First-principles data

formula	system	functional	remark	core-level Hf 4f7/2 binding-energy shift (relative to the substrate's own line) [eV]
hydroxylated monoclinic HfO2(-111), with 2.3 terminal OH and 2.3 bridging OH per nm²	surface Hf atom (bonded to 6 O, and to N of the adsorbate; 1.5 Å below the adsorbate-free surface's top heavy atom) beside the adsorbed product of the step O-H* + SiH2(NEt2)2 → O-SiH2(NEt2)* + HNEt2, coverage 0.76 per nm²	HSE06 ΔSCF on r2SCAN+rVV10 geometries	its lab check passed, but had no case like this; the product may have lower forms; less sure for a transition metal in a compound	0.23